Calculated properties

magnesium germanium diphosphide (MgGeP2) in I-42d (temperature: 300) was studied in r2SCAN, where its phonon thermal conductivity κph in the direction where it is highest, from the Boltzmann equation with r2SCAN at 300 K equals 25.84 W m⁻¹ K⁻¹, its lattice contribution to the thermal conductivity at 300 K (directional average, single isotope per element, r2SCAN + BTE) equals 24.98 W m⁻¹ K⁻¹, its Γ_4ph/Γ_total of heat-carrying phonons at 300 K (r2SCAN, BTE) equals 6.4 %, its phonon mean free path at 50% cumulative lattice thermal conductivity at 300 K (BTE, r2SCAN) equals 198.5 nm, its κL along a at 300 K (BTE, r2SCAN) equals 22.56 W m⁻¹ K⁻¹ and its component of the lattice thermal conductivity tensor along b at 300 K (DFT-r2SCAN, BTE) equals 22.56 W m⁻¹ K⁻¹.